Q: What does r2SCAN+rVV10 give for CaAgBiCl6 (#163)?
A: The formation energy is -1.61 eV/atom.

Task: estimate the r2SCAN+rVV10 result for Ca4Te3Se (#65).
Answer: nearest neighbours (Ca–Se) 3.05 Å and nearest neighbours (Ca–Te) 3.12 Å